First-principles data

PBE0-D3(BJ)//ωB97X-D3(BJ) gives the gas-phase dissociative electron attachment e⁻ + EtPO3H2 → PO(OH)2 + C2H5⁻ (parent molecule: ethylphosphonic acid) (remark: not checked against measurements) a reaction threshold energy from thermochemistry at 0 K of 4.12 eV. CCSD(T)//ωB97X-D3(BJ) predicts that electron-induced dipolar dissociation (DD) of an isolated Bi(OH) molecule into Bi⁺ and [OH]⁻ (remark: not checked against measurements; an atom's spin-orbit lowering may be too small) has a reaction threshold energy from thermochemistry at 0 K of 8.20 eV. ωB97M-V//ωB97X-D3(BJ) predicts that the gas-phase dissociative ionization e⁻ + BMe(NH2)2 → B(NH2)2⁺ + CH3 + 2 e⁻ (remark: not checked against measurements) has a reaction threshold energy from thermochemistry at 0 K of 10.20 eV. PBE0-D3(BJ)//ωB97X-D3(BJ) predicts that the gas-phase dissociative electron attachment e⁻ + GaMe(Me-amd) → Ga(Me-amd)⁻ (rearranged) + CH3 (Me-amd: N,N'-dimethylacetamidinato) (remark: not checked against measurements) has a reaction threshold energy from thermochemistry at 0 K of 1.47 eV. CCSD(T)//ωB97X-D3(BJ) gives dissociative ionization of gaseous CuCl(C2H4) by electron impact to give CuCl + C2H4⁺ + 2 e⁻ (remark: not checked against measurements) a reaction threshold energy from thermochemistry at 0 K of 12.27 eV. ωB97M-V//ωB97X-D3(BJ) gives the gas-phase dissociative ionization e⁻ + PH(SiH3) → P(SiH3)⁺ (rearranged) + H + 2 e⁻ (remark: not checked against measurements) a reaction threshold energy from thermochemistry at 0 K of 11.17 eV. r2SCAN-D4//ωB97X-D3(BJ) gives dissociative electron attachment to gas-phase SiCl3(OCH2CF3) forming OCH2CF3⁻ and SiCl3 (remark: not checked against measurements) a reaction threshold energy from thermochemistry at 0 K of 2.30 eV. ωB97M-V//ωB97X-D3(BJ) predicts that the Br⁻ + Mn(CO)3⁺ ion-pair channel of gas-phase MnBr(CO)3 under electron impact (remark: not checked against measurements) has a reaction threshold energy from thermochemistry at 0 K of 6.55 eV. CCSD(T)//ωB97X-D3(BJ) predicts that the process GeH3I(g) + e⁻ → GeH2I(g) + H⁺(g) + 2e⁻ (remark: not checked against measurements) has a reaction threshold energy from thermochemistry at 0 K of 17.07 eV. r2SCAN-D4//ωB97X-D3(BJ) gives the gas-phase dissociative ionization e⁻ + 4-NCC6H4NH2 → C7H4N⁺ (SMILES N#Cc1cc[c]cc1) + NH2 + 2 e⁻ (parent molecule: 4-aminobenzonitrile) a reaction threshold energy from thermochemistry at 0 K of 13.21 eV. r2SCAN-D4//ωB97X-D3(BJ) predicts that the gas-phase ion-pair formation e⁻ + SnF(NH2)3 → SnF(NH2)2⁺ + NH2⁻ + e⁻ (remark: not checked against measurements) has a reaction threshold energy from thermochemistry at 0 K of 9.98 eV. B2GP-PLYP-D3(BJ)//ωB97X-D3(BJ) gives electron-induced dipolar dissociation (DD) of an isolated Ga(SiH3) molecule into Ga⁺ and [SiH3]⁻ (remark: not checked against measurements) a reaction threshold energy from thermochemistry at 0 K of 6.96 eV. ωB97M-V//ωB97X-D3(BJ) gives the gas-phase ion-pair formation e⁻ + InMe2(OPh) → InMe(OPh)⁺ + CH3⁻ + e⁻ (remark: not checked against measurements) a reaction threshold energy from thermochemistry at 0 K of 9.31 eV. ωB97M-V//ωB97X-D3(BJ) gives the gas-phase dissociative electron attachment e⁻ + C2F5CH=CH2 → CH2CHCF2CF2⁻ (as loosely held pieces) + F (parent molecule: 3,3,4,4,4-pentafluoro-1-butene) (remark: not checked against measurements) a reaction threshold energy from thermochemistry at 0 K of 3.58 eV. r2SCAN-D4//ωB97X-D3(BJ) gives the gas-phase dissociative electron attachment e⁻ + PCl2(NHMe) → PCl(NHMe) + Cl⁻ (remark: not checked against measurements) a reaction threshold energy from thermochemistry at 0 K of -0.11 eV. r2SCAN-D4//ωB97X-D3(BJ) predicts that the Br⁻ + MoOBr3⁺ ion-pair channel of gas-phase MoOBr4 under electron impact (remark: not checked against measurements) has a reaction threshold energy from thermochemistry at 0 K of 6.43 eV. B2GP-PLYP-D3(BJ)//ωB97X-D3(BJ) predicts that electron-impact dissociative attachment of GaO(OH) gas forming Ga(OH) and O⁻ (remark: not checked against measurements) has a reaction threshold energy from thermochemistry at 0 K of 1.90 eV. r2SCAN-D4//ωB97X-D3(BJ) predicts that the gas-phase dissociative electron attachment e⁻ + Ti(NEtMe) → Ti + NEtMe⁻ (remark: not checked against measurements; a ground state's spin is unsure) has a reaction threshold energy from thermochemistry at 0 K of 2.96 eV. ωB97M-V//ωB97X-D3(BJ) predicts that electron-impact dissociative attachment of CH2Br gas forming CH2 and Br⁻ (remark: not checked against measurements) has a reaction threshold energy from thermochemistry at 0 K of 0.12 eV. r2SCAN-D4//ωB97X-D3(BJ) predicts that the gas-phase dissociative ionization e⁻ + HfCl(OMe) → HfCl⁺ + OCH3 + 2 e⁻ (remark: not checked against measurements; the spin-orbit correction may lower a closed shell slightly too much) has a reaction threshold energy from thermochemistry at 0 K of 12.11 eV. PBE0-D3(BJ)//ωB97X-D3(BJ) predicts that H atom elimination from SiHFI upon gas-phase electron capture to leave the SiFI⁻ anion (remark: not checked against measurements) has a reaction threshold energy from thermochemistry at 0 K of 0.73 eV. r2SCAN-D4//ωB97X-D3(BJ) gives the gas-phase dissociative electron attachment e⁻ + ZrCpH3 → ZrH3 + Cp⁻ (remark: not checked against measurements) a reaction threshold energy from thermochemistry at 0 K of 2.82 eV. CCSD(T)//ωB97X-D3(BJ) gives dissociative electron attachment to gas-phase C2H5Br forming CH3⁻ and CH2Br (parent molecule: bromoethane) (remark: not checked against measurements) a reaction threshold energy from thermochemistry at 0 K of 3.75 eV. CCSD(T)//ωB97X-D3(BJ) predicts that the gas-phase ion-pair formation e⁻ + MgCl(SMe) → Mg(SMe)⁺ + Cl⁻ + e⁻ (remark: not checked against measurements) has a reaction threshold energy from thermochemistry at 0 K of 8.31 eV. PBE0-D3(BJ)//ωB97X-D3(BJ) gives the gas-phase ion-pair formation e⁻ + WCp(CO)(NO) → W(CO)(NO)⁺ + Cp⁻ + e⁻ (remark: not checked against measurements; the double hybrid and the other functionals disagree; a ground state's spin is unsure) a reaction threshold energy from thermochemistry at 0 K of 10.67 eV. r2SCAN-D4//ωB97X-D3(BJ) gives the H⁻ + SiCl2⁺ ion-pair channel of gas-phase SiHCl2 under electron impact (remark: not checked against measurements) a reaction threshold energy from thermochemistry at 0 K of 10.86 eV. r2SCAN-D4//ωB97X-D3(BJ) predicts that the gas-phase dissociative electron attachment e⁻ + GeCl3(OtBu) → GeCl3 + OtBu⁻ (remark: not checked against measurements) has a reaction threshold energy from thermochemistry at 0 K of 1.71 eV. ωB97M-V//ωB97X-D3(BJ) gives the gas-phase dissociative electron attachment e⁻ + AlMe(OH)2 → AlMe(OH) + OH⁻ (remark: not checked against measurements) a reaction threshold energy from thermochemistry at 0 K of 3.89 eV. r2SCAN-D4//ωB97X-D3(BJ) gives the Br⁻ + SbBr(NH2)⁺ ion-pair channel of gas-phase SbBr2(NH2) under electron impact (remark: not checked against measurements) a reaction threshold energy from thermochemistry at 0 K of 6.85 eV. ωB97M-V//ωB97X-D3(BJ) predicts that the gas-phase dissociative ionization e⁻ + SnH2(OMe)2 → SnH(OMe)2⁺ + H + 2 e⁻ (remark: not checked against measurements) has a reaction threshold energy from thermochemistry at 0 K of 10.43 eV. B2GP-PLYP-D3(BJ)//ωB97X-D3(BJ) gives the gas-phase ion-pair formation e⁻ + As(SH) → As⁺ + SH⁻ + e⁻ (remark: not checked against measurements; an atom's spin-orbit lowering may be too small) a reaction threshold energy from thermochemistry at 0 K of 9.94 eV. ωB97M-V//ωB97X-D3(BJ) predicts that the gas-phase dissociative electron attachment e⁻ + Ga(Me-amd) → Ga⁻ + Me-amd (Me-amd: N,N'-dimethylacetamidinato) (remark: not checked against measurements; an atom's spin-orbit lowering may be too small) has a reaction threshold energy from thermochemistry at 0 K of 3.43 eV.